Computed values

## CaMgZnWO6 [R3]
DFT (r2SCAN) results
formation energy per atom: -2.54 eV/atom

## K2InH5 [P4/mmm]
RPA@r2SCAN results
formation energy per atom: -0.06 eV/atom

## Ni5PtCo2 [I4/mmm]
DFT (r2SCAN) results
formation energy per atom: -0.03 eV/atom

## Zn-Ag-Al compound Zn5Ag3Al4 [Cm]
DFT (PBEsol) results
formation energy per atom: -0.02 eV/atom